- ZrRb₂H₆ [#40]: r2SCAN electron effective mass m* 1.50 m0
- AlPdMgBa [#160]: r2SCAN mean atoms-in-molecules (AIM) charge on Ba 1.12 e, mean atoms-in-molecules (AIM) charge on Mg 1.19 e, mean atoms-in-molecules (AIM) charge on Pd -2.68 e, mean atoms-in-molecules (AIM) charge on Al 0.36 e